Simulation summary

AgCuS(010) surface (Cmcm, no. 63), 13.7 Å slab by LAK (remark: doubtful: it includes the strain energy of another functional's geometry) => γ<sub>surf</sub> 0.39 J/m²
BaBiO<sub>2</sub>Cl(100) surface (Cmcm, no. 63), 8.7 Å slab by PBE (remark: doubtful: it includes the strain energy of another functional's geometry) => γ<sub>surf</sub> 0.96 J/m²